Simulation summary

Q: What does optPBE-vdW give for triclinic Co2Cu2Ni (space group P-1, triclinic)?
A: The magnetic moment is 0.72 μB/atom.

Task: estimate the HSE06 result for Y2PdMn3Al4 (space group P-4m2).
Answer: formation energy per atom -0.37 eV/atom

Task: estimate the SevenNet-l3i5 (machine-learned potential) result for tetragonal CdPbP2 (space group P-4m2, tetragonal).
Answer: stiffness matrix element C44 25.20 GPa, polycrystalline Poisson's ratio ν (Hill average) 0.318, longitudinal sound velocity vl (polycrystalline) 3.708 km s⁻¹, aggregate shear-wave velocity VS 1.916 km s⁻¹ and θD from the mean sound velocity 209.2 K

Q: What does HSE06 give for trigonal TiW2CrN4 (space group P3m1, trigonal) (P3m1 configuration, 14% heteroatomic pairs)?
A: The calculated band gap is 0.00 eV.

Task: estimate the MACE-MPA-0 (machine-learned potential) result for rhombohedral Y6NbS12 (space group R-3, rhombohedral) (remark: without LO-TO splitting).
Answer: highest Γ-point phonon frequency 338 cm-1

Task: estimate the r2SCAN result for tetragonal Ti3RuZn2 (space group P4/mmm, tetragonal) (under uniaxial strain of +3% in the [001] direction, other dimensions fixed).
Answer: mean nearest-neighbor separation 2.703 Å, smallest first-neighbour distance of ruthenium 2.668 Å and largest Ru–ligand distance in the first coordination shell 2.668 Å

Q: What does HSE06 give for cubic Ba6SnO8 (space group Fm-3m, cubic)?
A: The D_calc is 5.728 g/cc, the mean nearest-neighbor separation is 2.438 Å, the lattice constant a is 10.75 Å and the average nearest-neighbor distance at the 6-coordinate Sn site is 2.153 Å.

Task: estimate the HSE06 result for rhombohedral ordered Mg0.25Hg0.5Zn0.25Te (space group R3m, rhombohedral) (R3m configuration, 20% heteroatomic pairs).
Answer: lattice constant a 4.549 Å, c-axis lattice parameter 44.65 Å, D_calc 6.234 g/cc and mean nearest-neighbor separation 2.766 Å